[HSE] C (Fd-3m), B on C's site, with the pure elements as reservoirs (remark: not checked against measurements): E_form (EF at midgap) = -0.64 eV, favoured charge state with the Fermi energy at the middle of the band gap = -1 e, charge-state 0 formation energy (EF at the VB maximum) = 1.60 eV, charge-state -1 formation energy (EF at the VB maximum) = 2.01 eV
[HSE] zinc-blende GeSi, substitutional Mg on the Si site (Mg_Si), chemical potentials referenced to the elemental phases (remark: not checked against measurements): E_form (EF at midgap) = 1.84 eV, favoured charge state with the Fermi energy at the middle of the band gap = -1 e, charge-state 0 formation energy (EF at the VB maximum) = 1.95 eV, charge-state -1 formation energy (EF at the VB maximum) = 2.39 eV, charge-state -2 formation energy (EF at the VB maximum) = 3.08 eV
[rev-vdW-DF2 with HSE06 band edges] ferroelectric LiNbO3 (R3c), Ru on Nb's site, with the pure elements as reservoirs (remark: not checked against measurements): E_form (EF at midgap) = 6.96 eV, favoured charge state with the Fermi energy at the middle of the band gap = 0.00 e
[HSE] HfZrO4 (Cmmm), Ta on Hf's site, with the pure elements as reservoirs (remark: a hybrid suits this metal reservoir poorly; not checked against measurements): E_form (EF at midgap) = 1.34 eV, favoured charge state with the Fermi energy at the middle of the band gap = 1 e, charge-state +1 formation energy (EF at the VB maximum) = -1.32 eV, charge-state 0 formation energy (EF at the VB maximum) = 3.20 eV, charge-state -3 formation energy (EF at the VB maximum) = 18.61 eV
[r2SCAN with HSE06 band edges] wurtzite beryllium monoxide, interstitial F (Fᵢ), chemical potentials referenced to the elemental phases (remark: a lower state may be missing; not checked against measurements): E_form (EF at midgap) = 2.06 eV, favoured charge state with the Fermi energy at the middle of the band gap = -1 e
[rev-vdW-DF2 with HSE06 band edges] greenockite (cadmium monosulfide), substitutional As on the Cd site (As_Cd), chemical potentials referenced to the elemental phases (remark: not checked against measurements): E_form (EF at midgap) = 1.83 eV, favoured charge state with the Fermi energy at the middle of the band gap = 1 e
[rev-vdW-DF2 with HSE06 band edges] diamond cubic elemental silicon, interstitial Mn (Mnᵢ), chemical potentials referenced to the elemental phases (remark: a lower state may be missing; not checked against measurements): E_form (EF at midgap) = 1.61 eV, favoured charge state with the Fermi energy at the middle of the band gap = 0.00 e
[rev-vdW-DF2 with HSE06 band edges] LiNbO3-type lithium metatantalate, substitutional Ge on the Ta site (Ge_Ta), chemical potentials referenced to the elemental phases (remark: not checked against measurements): E_form (EF at midgap) = 5.50 eV, favoured charge state with the Fermi energy at the middle of the band gap = -1 e
[r2SCAN with HSE06 band edges] B₄C (tetraboron carbide) (Cm), interstitial As (Asᵢ), chemical potentials referenced to the elemental phases (remark: a lower state may be missing; the guest may have taken a host atom's site; not checked against measurements): E_form (EF at midgap) = 8.49 eV, favoured charge state with the Fermi energy at the middle of the band gap = 1 e
[rev-vdW-DF2 with HSE06 band edges] 3C-carborundum, substitutional Ba on the C site (Ba_C), chemical potentials referenced to the elemental phases (remark: not converged with the cell's size; an unsure finite-size correction; not checked against measurements): E_form (EF at midgap) = 10.51 eV, favoured charge state with the Fermi energy at the middle of the band gap = 3 e
[HSE] α-aluminium trifluoride (R3̄c), substitutional Cl on the F site (Cl_F), chemical potentials referenced to the elemental phases (remark: not checked against measurements): E_form (EF at midgap) = 4.18 eV, favoured charge state with the Fermi energy at the middle of the band gap = 0.00 e, charge-state +2 formation energy (EF at the VB maximum) = 0.81 eV, charge-state +1 formation energy (EF at the VB maximum) = 1.88 eV, charge-state 0 formation energy (EF at the VB maximum) = 4.18 eV
[HSE] t-zirconium(IV) oxide, substitutional Mo on the Zr site (Mo_Zr), chemical potentials referenced to the elemental phases (remark: a hybrid suits this metal reservoir poorly; not checked against measurements): E_form (EF at midgap) = 5.46 eV, favoured charge state with the Fermi energy at the middle of the band gap = 1 e, charge-state +2 formation energy (EF at the VB maximum) = -0.19 eV, charge-state +1 formation energy (EF at the VB maximum) = 2.60 eV, charge-state 0 formation energy (EF at the VB maximum) = 5.66 eV, charge-state -1 formation energy (EF at the VB maximum) = 10.54 eV
[HSE] zircon (ZrSiO₄), interstitial Li (Liᵢ), chemical potentials referenced to the elemental phases (remark: a lower state may be missing; not checked against measurements): E_form (EF at midgap) = -1.34 eV, favoured charge state with the Fermi energy at the middle of the band gap = 1 e, charge-state +1 formation energy (EF at the VB maximum) = -4.56 eV, charge-state 0 formation energy (EF at the VB maximum) = 1.21 eV
[rev-vdW-DF2 with HSE06 band edges] zinc-blende indium monoarsenide, substitutional Cd on the In site (Cd_In), chemical potentials referenced to the elemental phases (remark: not checked against measurements): E_form (EF at midgap) = 0.81 eV, favoured charge state with the Fermi energy at the middle of the band gap = -1 e
[rev-vdW-DF2 with HSE06 band edges] w-indium mononitride, substitutional Zr on the In site (Zr_In), chemical potentials referenced to the elemental phases (remark: an unsure finite-size correction; not checked against measurements): E_form (EF at midgap) = -4.71 eV, favoured charge state with the Fermi energy at the middle of the band gap = 1 e
[HSE] sphalerite zinc monoselenide, substitutional Si on the Zn site (Si_Zn), chemical potentials referenced to the elemental phases (remark: not checked against measurements): E_form (EF at midgap) = 2.14 eV, favoured charge state with the Fermi energy at the middle of the band gap = 2 e, charge-state +2 formation energy (EF at the VB maximum) = -0.28 eV, charge-state 0 formation energy (EF at the VB maximum) = 3.35 eV
[rev-vdW-DF2 with HSE06 band edges] CdI2-type hafnium(IV) sulfide, interstitial P (Pᵢ), chemical potentials referenced to the elemental phases (remark: a lower state may be missing; the guest may have taken a host atom's site; not checked against measurements): E_form (EF at midgap) = 0.98 eV, favoured charge state with the Fermi energy at the middle of the band gap = 3 e
[r2SCAN with HSE06 band edges] alpha-gallium sesquioxide, substitutional Zr on the Ga site (Zr_Ga), chemical potentials referenced to the elemental phases (remark: not checked against measurements): E_form (EF at midgap) = -4.49 eV, favoured charge state with the Fermi energy at the middle of the band gap = 1 e
[HSE] α-tin(II) oxide, interstitial Ru (Ruᵢ), chemical potentials referenced to the elemental phases (remark: an unsure finite-size correction; a lower state may be missing; a hybrid suits this metal reservoir poorly; not checked against measurements): E_form (EF at midgap) = 2.92 eV, favoured charge state with the Fermi energy at the middle of the band gap = 1 e, charge-state +2 formation energy (EF at the VB maximum) = 2.59 eV, charge-state +1 formation energy (EF at the VB maximum) = 2.75 eV, charge-state 0 formation energy (EF at the VB maximum) = 3.05 eV
[rev-vdW-DF2 with HSE06 band edges] CuAu-ordered GaAlAs₂, substitutional Mn on the Ga site (Mn_Ga), atomically ordered alloy, each species in equilibrium with its pure elemental phase (remark: not checked against measurements): E_form (EF at midgap) = 1.12 eV, favoured charge state with the Fermi energy at the middle of the band gap = -1 e
[HSE] ScAl₇N₈ (Cm), substitutional Be on the Sc site (Be_Sc), atomically ordered alloy, each species in equilibrium with its pure elemental phase (remark: a hybrid suits this metal reservoir poorly; not checked against measurements): E_form (EF at midgap) = 1.81 eV, favoured charge state with the Fermi energy at the middle of the band gap = -1 e, charge-state 0 formation energy (EF at the VB maximum) = 3.24 eV, charge-state -1 formation energy (EF at the VB maximum) = 4.50 eV
[r2SCAN+rVV10 with HSE06 band edges] cubic indium monophosphide (F4̄3m), substitutional Si on the P site (Si_P), chemical potentials referenced to the elemental phases (remark: not checked against measurements): E_form (EF at midgap) = 1.76 eV, favoured charge state with the Fermi energy at the middle of the band gap = -1 e
[rev-vdW-DF2 with HSE06 band edges] rutile tin(IV) oxide, substitutional Co on the Sn site (Co_Sn), chemical potentials referenced to the elemental phases (remark: not checked against measurements): E_form (EF at midgap) = 3.09 eV, favoured charge state with the Fermi energy at the middle of the band gap = 0.00 e
[HSE] zinc-blende gallium monophosphide, substitutional Mo on the Ga site (Mo_Ga), chemical potentials referenced to the elemental phases (remark: a hybrid suits this metal reservoir poorly; not checked against measurements): E_form (EF at midgap) = 2.40 eV, favoured charge state with the Fermi energy at the middle of the band gap = 0.00 e, charge-state +1 formation energy (EF at the VB maximum) = 1.51 eV, charge-state 0 formation energy (EF at the VB maximum) = 2.40 eV, charge-state -1 formation energy (EF at the VB maximum) = 3.84 eV
[rev-vdW-DF2 with HSE06 band edges] wurtzite GaN (P63mc), Br on N's site, with the pure elements as reservoirs (remark: not converged with the cell's size; not checked against measurements): E_form (EF at midgap) = 2.92 eV, favoured charge state with the Fermi energy at the middle of the band gap = 2 e
[r2SCAN+rVV10 with HSE06 band edges] rhombohedral diantimony tritelluride (R3̄m), substitutional F on the Te site (F_Te), 3a site, 6-fold coordinated by Sb, average neighbour distance 3.16 Å, with elemental reservoirs (remark: an unsure finite-size correction; not checked against measurements): E_form (EF at midgap) = -1.89 eV, favoured charge state with the Fermi energy at the middle of the band gap = 1 e
[r2SCAN with HSE06 band edges] rhombohedral yttrium oxide fluoride, interstitial Cu (Cuᵢ), chemical potentials referenced to the elemental phases (remark: a lower state may be missing; not checked against measurements): E_form (EF at midgap) = 3.11 eV, favoured charge state with the Fermi energy at the middle of the band gap = 1 e
[HSE] BN (F-43m), interstitial Fe, with the pure elements as reservoirs (remark: a lower state may be missing; a hybrid suits this metal reservoir poorly; not checked against measurements): E_form (EF at midgap) = 12.80 eV, favoured charge state with the Fermi energy at the middle of the band gap = 1 e, charge-state +2 formation energy (EF at the VB maximum) = 7.57 eV, charge-state +1 formation energy (EF at the VB maximum) = 9.91 eV, charge-state 0 formation energy (EF at the VB maximum) = 13.53 eV, charge-state -1 formation energy (EF at the VB maximum) = 18.25 eV
[HSE] bixbyite scandium sesquioxide, interstitial B (Bᵢ), chemical potentials referenced to the elemental phases (remark: a lower state may be missing; not checked against measurements): E_form (EF at midgap) = -0.45 eV, favoured charge state with the Fermi energy at the middle of the band gap = 3 e, charge-state +3 formation energy (EF at the VB maximum) = -9.02 eV, charge-state +1 formation energy (EF at the VB maximum) = -0.37 eV, charge-state 0 formation energy (EF at the VB maximum) = 4.25 eV, charge-state -1 formation energy (EF at the VB maximum) = 9.01 eV
[r2SCAN with HSE06 band edges] MgO (magnesium monoxide) (Fm3̄m), substitutional In on the Mg site (In_Mg), chemical potentials referenced to the elemental phases (remark: not checked against measurements): E_form (EF at midgap) = 3.59 eV, favoured charge state with the Fermi energy at the middle of the band gap = 1 e
[HSE] monoclinic diarsenic triselenide (P2₁/c), interstitial H (Hᵢ), chemical potentials referenced to the elemental phases (remark: a lower state may be missing; not checked against measurements): E_form (EF at midgap) = 0.81 eV, favoured charge state with the Fermi energy at the middle of the band gap = 1 e, charge-state +1 formation energy (EF at the VB maximum) = -0.22 eV, charge-state -1 formation energy (EF at the VB maximum) = 2.06 eV
[HSE] Si2ON2 (Cmc21), Ga on Si's site, with the pure elements as reservoirs (remark: a lower state may be missing; not checked against measurements): E_form (EF at midgap) = 2.27 eV, favoured charge state with the Fermi energy at the middle of the band gap = -1 e, charge-state +1 formation energy (EF at the VB maximum) = 4.72 eV, charge-state 0 formation energy (EF at the VB maximum) = 4.79 eV, charge-state -1 formation energy (EF at the VB maximum) = 5.57 eV, charge-state -3 formation energy (EF at the VB maximum) = 18.05 eV